{"compound": "chalcopyrite AgAlTe2", "method": "PET-OMAD-S (machine-learned potential)", "compression modulus [GPa]": 47}
{"compound": "Ti3AlGe", "space_group": "Pm-3m, cubic", "method": "DFT (PBEsol)", "compression modulus [GPa]": 97}
{"compound": "SrAgTeF", "space_group": "P4/nmm, tetragonal", "method": "DFT (PBEsol)", "compression modulus [GPa]": 54}
{"compound": "CdCSe3", "space_group": "R-3c, rhombohedral", "method": "DFT (PBE)", "compression modulus [GPa]": 38}
{"compound": "TaWMo2", "space_group": "Fm-3m, cubic", "method": "r2SCAN meta-GGA", "compression modulus [GPa]": 269}
{"compound": "Zr2TiC3", "space_group": "I4/mmm", "method": "PET-OMAD-S (machine-learned potential)", "compression modulus [GPa]": 218}
{"compound": "RuAu", "space_group": "P-6m2", "method": "r2SCAN meta-GGA", "compression modulus [GPa]": 229}
{"compound": "FeSi-type TcSi", "method": "PET-OMAD-S (machine-learned potential)", "compression modulus [GPa]": 229}
{"compound": "Mo2CSi", "space_group": "P-6m2", "method": "DFT (PBEsol)", "compression modulus [GPa]": 275}
{"compound": "TaW2Mo", "space_group": "Pmmm, orthorhombic", "method": "PET-OMAD-S (machine-learned potential)", "compression modulus [GPa]": 259}
{"compound": "4H-Au", "space_group": "P6_3/mmc, hexagonal", "method": "PET-OMat-S (machine-learned potential)", "compression modulus [GPa]": 132, "lab value": "Au (Fm-3m): bulk modulus = 173.2 GPa (300 K)"}
{"compound": "Nb", "method": "DFT (PBEsol)", "compression modulus [GPa]": 185, "lab value": "bulk modulus = 168 GPa (bcc, 293 K, adiabatic)"}